r2SCAN+rVV10 gives a top Sc atom (originally bonded to 5 F) carrying 1 CO on ScF3(100) (5-fold-coordinated site) (1.62 nm^2 surface supercell) a QTAIM charge of the Sc atom of 2.26 e, a total ligand charge by Bader partitioning of 0.05 e, a displacement of the Sc atom away from the surface of 0.00 Å, a bond length from the Sc atom to its nearest bonded surface atom of 1.95 Å and a number of remaining Sc–surface bonds of 5.